Computed values

1. Mn3Zn [Cmcm]: LDA magnetization allowing for noncollinear spins 0.00 T, energy of the FM state above the lowest magnetic order (collinear or noncollinear) 224 meV per magnetic atom
2. MnHfN2 [Pna2_1]: r2SCAN magnetization allowing for noncollinear spins 0.00 T, net magnetic moment per magnetic atom with unconstrained spin directions 0.00 μ_B
3. Ba8MgCr2TiRu4O24 [P4/mmm]: r2SCAN magnetization allowing for noncollinear spins 0.10 T, net magnetic moment per magnetic atom with unconstrained spin directions 0.73 μ_B
4. Mn2Ir2Al [I4/mmm]: r2SCAN magnetization allowing for noncollinear spins 0.00 T, energy of the FM state above the lowest magnetic order (collinear or noncollinear) 352 meV per magnetic atom
5. TlFeO2 [P2_1]: r2SCAN+rVV10 magnetization allowing for noncollinear spins 0.00 T, net magnetic moment per magnetic atom with unconstrained spin directions 0.00 μ_B
6. Mn3TiO6 [P31m]: r2SCAN+U magnetization allowing for noncollinear spins 0.20 T, net magnetic moment per magnetic atom with unconstrained spin directions 0.60 μ_B
7. MnOs2O6 [P-31m]: r2SCAN+U magnetization allowing for noncollinear spins 0.13 T, net magnetic moment per magnetic atom with unconstrained spin directions 0.38 μ_B
8. Mg5Fe2O8 [P-3m1]: r2SCAN magnetization allowing for noncollinear spins 0.00 T, net magnetic moment per magnetic atom with unconstrained spin directions 0.00 μ_B
9. BaFe3AsO7 [R-3m]: r2SCAN+U magnetization allowing for noncollinear spins 0.00 T, net magnetic moment per magnetic atom with unconstrained spin directions 0.00 μ_B
10. Mn3RhH [P-4m2]: r2SCAN magnetization allowing for noncollinear spins 0.00 T, energy of the FM state above the lowest magnetic order (collinear or noncollinear) 369 meV per magnetic atom
11. Na2MnNb2O5 [R3m]: r2SCAN+U magnetization allowing for noncollinear spins 0.00 T, net magnetic moment per magnetic atom with unconstrained spin directions 0.00 μ_B
12. YMn2ScO6 [P31m]: r2SCAN magnetization allowing for noncollinear spins 0.00 T, net magnetic moment per magnetic atom with unconstrained spin directions 0.00 μ_B
13. Ca2Cu3Mn3Ti2Tc6O24 [R-3]: r2SCAN+U magnetization allowing for noncollinear spins 0.25 T, energy of the FM state above the lowest magnetic order (collinear or noncollinear) 162 meV per magnetic atom
14. Cs2Ag4CdFe6F26 [Cm]: r2SCAN magnetization allowing for noncollinear spins 0.00 T, net magnetic moment per magnetic atom with unconstrained spin directions 0.00 μ_B
15. MgFe2O4 [I-43d]: r2SCAN magnetization allowing for noncollinear spins 0.00 T, energy of the FM state above the lowest magnetic order (collinear or noncollinear) 317 meV per magnetic atom
16. Fe3(HPO4)(H2PO4)(OH)6·6H2O [P1]: r2SCAN+U+rVV10 magnetization allowing for noncollinear spins 0.00 T, net magnetic moment per magnetic atom with unconstrained spin directions 0.00 μ_B
17. CaCu3GeTc3O12 [R-3]: r2SCAN+U magnetization allowing for noncollinear spins 0.06 T, net magnetic moment per magnetic atom with unconstrained spin directions 0.17 μ_B
18. Mn2Rh3O7(OH) [Cm]: r2SCAN magnetization allowing for noncollinear spins 0.00 T, energy of the FM state above the lowest magnetic order (collinear or noncollinear) 171 meV per magnetic atom
19. Mg3MnFe4Mo4O16 [P2]: r2SCAN+U magnetization allowing for noncollinear spins 0.22 T, net magnetic moment per magnetic atom with unconstrained spin directions 0.67 μ_B
20. Cu5FeSc6O13 [P-6m2]: r2SCAN+U magnetization allowing for noncollinear spins 0.00 T, net magnetic moment per magnetic atom with unconstrained spin directions 0.00 μ_B
21. Na2Mn3SiO6 [P31m]: r2SCAN+U magnetization allowing for noncollinear spins 0.00 T, net magnetic moment per magnetic atom with unconstrained spin directions 0.00 μ_B
22. Ba4Mo2ReO12 [R-3m]: r2SCAN+U magnetization allowing for noncollinear spins 0.00 T, net magnetic moment per magnetic atom with unconstrained spin directions 0.00 μ_B
23. CuFeO2 (cuprous ferrite) [I2_13]: r2SCAN+U magnetization allowing for noncollinear spins 0.00 T, energy of the FM state above the lowest magnetic order (collinear or noncollinear) 193 meV per magnetic atom
24. NaLi2MnAl3O7 [R3m]: r2SCAN+U magnetization allowing for noncollinear spins 0.00 T, net magnetic moment per magnetic atom with unconstrained spin directions 0.00 μ_B
25. TiV2O4 [P-3m1]: r2SCAN+U magnetization allowing for noncollinear spins 0.00 T, net magnetic moment per magnetic atom with unconstrained spin directions 0.00 μ_B
26. Cu3Mg4Fe3Sb2O15 [P-62m]: r2SCAN+U magnetization allowing for noncollinear spins 0.00 T, net magnetic moment per magnetic atom with unconstrained spin directions 0.00 μ_B
27. FeRhO3 [P6_3/mmc]: r2SCAN+U magnetization allowing for noncollinear spins 0.00 T, energy of the FM state above the lowest magnetic order (collinear or noncollinear) 281 meV per magnetic atom
28. CaFe2O4 (calcium ferrite) [R-3m]: r2SCAN magnetization allowing for noncollinear spins 0.00 T, net magnetic moment per magnetic atom with unconstrained spin directions 0.00 μ_B